Computed values

PBEsol gives the band of the scissor of CH2 bonded to C and N (mixed with the antisymmetric deformation of CH3 bonded to C; 3 modes per cell) at the reacting site after the step Si-H* + Hf(NEt2)4 → Si-Hf(NEt2)3* + HNEt2 on H-saturated Si(100)-2×1 (two H per dimer, one on each Si) (computational cell 1.2 nm² in area) (remark: not checked against measurements; the product may have lower forms; rough, from few k-points) a sum of the two in-plane components of the infrared intensity per cell of 9.4 km/mol.
PBEsol gives the band of the Si-O stretch of OH bonded to Si (mixed with the bend of OH bonded to Si; motion of the slab's own bonds; 5 modes per cell) at the reacting site before the step O-SiMe3* + Sn(NMe2)4 → O-Sn(NMe2)3* + SiMe3(NMe2) (earlier: SiMe3(NMe2) binds at O-H and loses NMe2 as HNMe2) on (101) surface of α-cristobalite SiO2 with 4.9 Q³ silanols/nm² (computational cell 1.6 nm² in area) (remark: not checked against measurements; rough, from few k-points) a sum of the two in-plane components of the infrared intensity per cell of 500 km/mol.
PBEsol predicts that the band of the C-C stretch of CH3 bonded to C (mixed with the rock of CH3 bonded to C; the higher in wavenumber of 2 such; 2 modes per cell) at the reacting site after the step AsH2C(CH3)3(g) → AsHC(CH3)3* + H* (at two bonded surface atoms (bare Al and bare As)) on bare AlAs(110) (computational cell 1.4 nm² in area) (remark: not checked against measurements; the product may have lower forms; rough, from few k-points) has a sum of the two in-plane components of the infrared intensity per cell of 6.9 km/mol.
PBEsol gives the band of the torsion of CH3 bonded to three Ru (one mode per cell) at the reacting site before the step Me* → CH2* + H* (earlier: Me is adsorbed alone) on Ru(0001) with no preadsorbed species (computational cell 1.0 nm² in area) (remark: not checked against measurements) an infrared intensity per cell for polarization perpendicular to the surface of 0.0 km/mol.
rev-vdW-DF2 gives the band of the rock of CH3 bonded to N (the 2nd highest in wavenumber of 4 such; one mode per cell) at the reacting site before the step O-H* + O-SiMe2(NMe2)* → (O)2SiMe2* + HNMe2 (earlier: SiMe2(NMe2)2 binds at O-H and loses NMe2 as HNMe2) on a-InGaZnO4 surface at a coverage of 6.9 OH/nm² (computational cell 1.2 nm² in area) (remark: not checked against measurements; one small patch, and a learned potential made the glass) an infrared intensity per cell for polarization perpendicular to the surface of 3.4 km/mol.
PBEsol predicts that the band of the symmetric Zr-O stretch of OH bonded to Hf and two Zr (one mode per cell) at the reacting site after the step O-H* + HfCl4 → O-HfCl3* + HCl on hydroxylated m-ZrO2(001) with 7.5 bridging OH/nm² (computational cell 1.1 nm² in area) (remark: not checked against measurements; the product may have lower forms; less sure, as it couples to atoms that were held; rough, from few k-points) has a sum of the two in-plane components of the infrared intensity per cell of 13 km/mol.
PBEsol predicts that the band of the Al-O stretch of OH bonded to Al (2 modes per cell) at the reacting site after the step O-H* + MoO2Cl2 → O-MoO2Cl* + HCl on AlN(10-10), with one OH on each top Al and one H on each top N (0.9 nm² cell) (remark: not checked against measurements; the product may have lower forms) has an infrared intensity per cell for polarization perpendicular to the surface of 50 km/mol.
PBEsol gives the band of the symmetric C-H stretch of CH3 bonded to N (6 modes per cell) at the reacting site after the step Si-H* + Hf(NMe2)4 → Si-Hf(NMe2)3* + HNMe2 on 4H-SiC(0001) with 1 ML of H atop the surface Si atoms (computational cell 1.0 nm² in area) (remark: not checked against measurements; the product may have lower forms) an infrared intensity per cell for polarization perpendicular to the surface of 46 km/mol.
PBEsol gives the band of the Hf-Cl stretch of Cl bonded to Hf (2 modes per cell) at the reacting site after the step HfCl4 → HfCl3* + Cl* on Pt(111) with no preadsorbed species (computational cell 1.1 nm² in area) (remark: not checked against measurements; the product may have lower forms) an infrared intensity per cell for polarization perpendicular to the surface of 21 km/mol.
rev-vdW-DF2 predicts that the band of the Al-O stretch of OH bonded to two Al (mixed with the Al-O stretch of OH bonded to two Al and Ru; one mode per cell) at the reacting site after the step O-H* + Ru(EtCp)2 → O-Ru(EtCp)* + EtCpH on (0001)-oriented α-Al2O3 with a hydroxylated surface (15.3 bridging OH sites/nm²) (computational cell 1.4 nm² in area) (remark: not checked against measurements; the product may have lower forms; less sure, as it couples to atoms that were held) has an infrared intensity per cell for polarization perpendicular to the surface of 0.3 km/mol.
r2SCAN+rVV10 gives the band of the rock of CH3 bonded to N (the highest in wavenumber of 4 such; one mode per cell) at the reacting site after the step SiMe3(NMe2) → SiMe3* + NMe2* on Mo(110) with no preadsorbed species (computational cell 1.1 nm² in area) (remark: not checked against measurements; the product may have lower forms) an infrared intensity per cell for polarization perpendicular to the surface of 3.8 km/mol.
PBEsol gives the band of the N-H stretch of hydrogen-bonded NH bonded to two Si (one mode per cell) at the reacting site after the step N-H* + SiPh(OMe)3 → N-SiPh(OMe)2* + MeOH on β-Si3N4(0001) with 6.0 NH2/nm² and 6.0 NH/nm² (computational cell 1.5 nm² in area) (remark: not checked against measurements; the product may have lower forms; rough, from few k-points) a sum of the two in-plane components of the infrared intensity per cell of 1100 km/mol.
r2SCAN+rVV10 gives the band of the antisymmetric Si-C stretch of CH3 bonded to Si (mixed with the rock of CH3 bonded to Si; 2 modes per cell) at the reacting site after the step O-H* + SiMe3(NMe2) → O-SiMe3* + HNMe2 on a-HfO2 surface at a coverage of 6.7 OH/nm² (computational cell 1.2 nm² in area) (remark: not checked against measurements; one small patch, and a learned potential made the glass; the product may have lower forms) an infrared intensity per cell for polarization perpendicular to the surface of 2.4 km/mol.
PBEsol gives the band of the Ir-Si stretch of Si bonded to three C and Ir (mixed with the skeletal bend at Si bonded to three C and Ir; one mode per cell) at the reacting site before the step Cl* + SiMe3* → SiMe3Cl (earlier: SiMe3Cl dissociates at its bond to Cl) on Ir(111) with no preadsorbed species (computational cell 1.0 nm² in area) (remark: not checked against measurements) an infrared intensity per cell for polarization perpendicular to the surface of 11 km/mol.
PBEsol gives the band of the rock of CH3 bonded to N (mixed with the N-C stretch of CH3 bonded to N; the highest in wavenumber of 4 such; one mode per cell) at the reacting site after the step SiMe3(NMe2) → SiMe3* + NMe2* on bare hexagonal La2O3(0001) (computational cell 1.2 nm² in area) (remark: not checked against measurements; the product may have lower forms) an infrared intensity per cell for polarization perpendicular to the surface of 2.6 km/mol.
PBEsol gives the band of the antisymmetric Ti-Cl stretch of Cl bonded to Rh and Ti (one mode per cell) at the reacting site after the step TiCl4 → TiCl3* + Cl* on Rh(111) with no preadsorbed species (computational cell 1.0 nm² in area) (remark: not checked against measurements; the product may have lower forms) an infrared intensity per cell for polarization perpendicular to the surface of 0.1 km/mol.